Calculated properties

* Mo2Ni3Pt4 (C2/m): r2SCAN unscreened Drude plasma frequency ħω_p 3.50 eV, smallest principal Drude plasma energy ħω_p 2.68 eV, solar-weighted absorptance of an optically thick sample 33 %, visible light transmittance of a 10 nm film 7 %, width of the photon-energy range with hyperbolic dispersion 0.00 eV, average imaginary part of the interband relative permittivity (800–2500 nm) 59